crystal; space group; functional; formation energy from the elements [eV/atom]
BaC2O6Pd; R-3m; GGA-PBEsol; -1.56